{"compound": "GaAl3As4", "space_group": "P-43m", "method": "r²SCAN", "calculated E_g^dir [eV]": 1.70, "bandgap calculated with spin–orbit coupling (SOC) [eV]": 1.42, "observed": "Ga0.25Al0.75As (alloy, F-43m): smallest direct gap = 2.42 eV (300 K, Schottky barrier photoresponse), band gap = 2.0 eV (300 K, indirect, Schottky barrier photoresponse)"}
{"compound": "monoclinic Nb2AlGdO6", "space_group": "C2", "method": "HSE06", "calculated E_g^dir [eV]": 2.44, "bandgap calculated with spin–orbit coupling (SOC) [eV]": 2.32}
{"compound": "tetragonal Al2BiSe4", "space_group": "P4/nnc", "method": "HSE06", "calculated E_g^dir [eV]": 3.06}
{"compound": "rhombohedral YTlTe2", "space_group": "R-3m", "method": "HSE06", "calculated E_g^dir [eV]": 2.00, "bandgap calculated with spin–orbit coupling (SOC) [eV]": 1.02}